Hf2ZrSn2Se10 [P-3m1], biaxially strained by +2% in the (0001) plane by HSE06+D3 -> calculated smallest direct gap 1.808 eV, energy relative to the unstrained cell 8.394 meV/atom, mean in-plane stress, positive in tension 2.530 GPa
Ag2GeSiTe4 [Fmm2] by DFT-r2SCAN -> calculated smallest direct gap 0.217 eV
Zn5S3Se2 [R3m] by DFT-r2SCAN -> calculated smallest direct gap 2.021 eV
C20H16Br2 [P-1], +1.5% biaxial strain in the (001) plane by HISS -> calculated smallest direct gap 4.717 eV